crystal	symmetry	theory	result	lab value
tetradymite Bi2Te2S	-	vdW-DF-cx	theoretical density 7.56 g/cm³; energy relative to the most stable decomposition products -13 meV per atom	density = 7.4 g/cm³ (tetradymite)
Hf3BN2	Cmcm	PBEsol	theoretical density 13.44 g/cm³; energy relative to the most stable decomposition products 32 meV per atom; DOS at the Fermi level 0.28 per eV per atom	-
La4SnTe3	I4/mmm	r2SCAN	theoretical density 6.31 g/cm³; energy relative to the most stable decomposition products -3 meV per atom; cohesive energy of the solid 4.89 eV/atom; DOS at the Fermi level 0.46 per eV per atom	-
Zr2CS MAX phase	-	PBEsol	theoretical density 6.26 g/cm³; energy relative to the most stable decomposition products -60 meV per atom; DOS at the Fermi level 0.17 per eV per atom	density = 6.2 g/cm³ (theoretical density from lattice parameters)
rhombohedral K2Sn2O3	-	r2SCAN	theoretical density 4.05 g/cm³; energy relative to the most stable decomposition products 5 meV per atom; cohesive energy of the solid 3.98 eV/atom	density = 3.98 g/cm³ (rhombohedral)
LaNbSi3	P63/mmc	r2SCAN	theoretical density 5.37 g/cm³; energy relative to the most stable decomposition products 7 meV per atom; cohesive energy of the solid 5.55 eV/atom; DOS at the Fermi level 0.51 per eV per atom	-
Bi3Se2S2	C2/m	r2SCAN	theoretical density 6.68 g/cm³; energy relative to the most stable decomposition products 124 meV per atom; DOS at the Fermi level 0.41 per eV per atom	-
LaNi2GeSb	P4/nmm	r2SCAN+rVV10	theoretical density 8.09 g/cm³; energy relative to the most stable decomposition products 112 meV per atom; cohesive energy of the solid 4.85 eV/atom; DOS at the Fermi level 0.68 per eV per atom	-
YPdSi	Pmmn	r2SCAN	theoretical density 6.60 g/cm³; energy relative to the most stable decomposition products -43 meV per atom; cohesive energy of the solid 5.35 eV/atom; DOS at the Fermi level 0.29 per eV per atom	-
Sr3Si2As4	C2/c	r2SCAN	theoretical density 4.21 g/cm³; energy relative to the most stable decomposition products -55 meV per atom; cohesive energy of the solid 3.91 eV/atom	-
HgMn2Te4	Fd-3m	r2SCAN	theoretical density 6.62 g/cm³; energy relative to the most stable decomposition products 35 meV per atom; cohesive energy of the solid 2.65 eV/atom; DOS at the Fermi level 0.42 per eV per atom	-
SrPd2Al5	Immm	r2SCAN	theoretical density 4.78 g/cm³; energy relative to the most stable decomposition products -14 meV per atom; cohesive energy of the solid 4.15 eV/atom; DOS at the Fermi level 0.29 per eV per atom	-